Formula; Functional; Remark; κ_min (Cahill-Pohl, 300 K) [W/m-K]; High-temperature amorphous limit of thermal conductivity (Cahill–Pohl) [W/m-K]; Compressional wave velocity [km/s]; vT [km/s]
amorphous germanium-tellurium-selenium-sulfur (16 at.% Ge, 42 at.% Te, 29 at.% Se and 13 at.% S); r²SCAN+rVV10; "a learned potential made the glass; its conductivities tend to be high"; 0.25; 0.25; 2.22; 1.22
a-Si₂₆.₃Ca₈.₄Y₅.₂O₄₂.₇N₁₇.₄; r²SCAN+rVV10; a learned potential made the glass; 1.2; 1.4; 6.51; 3.60
amorphous germanium-sulfur (33 at.% Ge and 67 at.% S); r²SCAN+rVV10; "a learned potential made the glass; its conductivities tend to be high"; 0.34; 0.34; 2.73; 1.49
amorphous Ge25Si8S34Se33; r²SCAN+rVV10; "a learned potential made the glass; its conductivities tend to be high"; 0.29; 0.30; 2.45; 1.35